Calculated properties

According to PBE, YCa (Pm-3m) has a crystallographic density Dx of 2.99 g cm⁻³, a decomposition energy (negative if stable) of 170 meV atom⁻¹, an energy of cohesion of 2.88 eV atom⁻¹ and a N(EF) of 1.80 per eV per atom.

According to r2SCAN+U, Co3NiZnO8 (R-3m) has a V/N of 10 Å³/atom.

At the PBE+U level, FeMoO4 (iron(II) molybdate) (I41md) shows a net magnetic moment μ of 0.0 μ_B/atom.

According to r²SCAN, TaHfBa2O6 (Fm-3m) has a crystallographic density Dx of 8.59 g cm⁻³, a decomposition energy (negative if stable) of 34 meV atom⁻¹, an energy of cohesion of 6.92 eV atom⁻¹ and a N(EF) of 0.21 per eV per atom.

According to r²SCAN, CuCsO2 (Cmcm) has an optical dielectric constant calculated with r2SCAN of 3.64.

At the HSE06 level, SrGa2Se4 (strontium selenogallate) (Cccm) shows a theoretical minimum direct energy gap of 2.89 eV.

At the r2SCAN+rVV10 level, Nb2Se (P4/nmm) shows a net magnetic moment μ of 0.0 μ_B/atom.

At the r²SCAN level, AuIrTi2 (Fm-3m) shows a net magnetic moment μ of 0.0 μ_B/atom.

At the r²SCAN level, RuBiF6 (R-3) shows a decomposition energy per F2 released of 4.94 eV per molecule and a weight fraction released as F2 in the first step of 13.4 %.

At the r²SCAN level, NbAsO4 (Pna21) shows a theoretical bandgap energy of 3.3 eV.

According to PBEsol+U, Mg4Mn5As6O24 (P21/c) has an ε_inf of 3.30, a minimum optical phonon frequency at q = 0 of 45 cm^-1 and a maximum zone-center phonon frequency with LO-TO splitting of 876 cm^-1.

According to r²SCAN, TaK3Se4 (I-43m) (spin-paired calculation) has a formation energy of -1.3 eV atom⁻¹.

According to r²SCAN, Sr5PtHg2 (Fmmm) has a V/N of 35 Å³/atom.

According to r²SCAN, VIBr (Pna21) has a largest atom-resolved magnetic moment of 2.60 Bohr magnetons, a saturation magnetic polarisation Js of 0.41 T and an energy change from FM to the most stable non-FM ordering of 5.9 meV per magnetic atom.

According to PBEsol, V4MgC4 (I4/m) has a crystallographic density Dx of 5.04 g cm⁻³ and a N(EF) of 0.41 per eV per atom.

According to r2SCAN+D4, YLiP2Se6 (P-31c) has a crystallographic density Dx of 4.11 g cm⁻³ and a decomposition energy (negative if stable) of -41 meV atom⁻¹.

According to r²SCAN, PbK9 (P-6m2) has a net magnetic moment μ of 0.0 μ_B/atom.

According to r2SCAN+U+rVV10, MnKO2 (Cmcm) has a net magnetic moment μ of 0.0 μ_B/atom.

At the r²SCAN level, Al6Fe3Nb (Pmm2) shows a net magnetic moment μ of 0.0 μ_B/atom.

According to r²SCAN, Bi2AgNa3O6 (C2) has a V/N of 14 Å³/atom.

At the r2SCAN+U level, CoRa3O5 (R3c) shows a weight fraction released as O2 in the first step of 2.0 %.

According to r²SCAN, NpAcO4 (C2/c) (remark: the magnetic order is undecided) has a largest atom-resolved magnetic moment of 1.78 Bohr magnetons, a saturation magnetic polarisation Js of 0.25 T and an energy change from FM to the most stable non-FM ordering of 0.0 meV per magnetic atom.

According to r²SCAN, the (310) surface of Hf4YC5 (I4/m) has a workfunction of 4.2 eV.

At the r²SCAN level, ZrSr2O4 (Cmce) shows a formation energy of -3.4 eV atom⁻¹.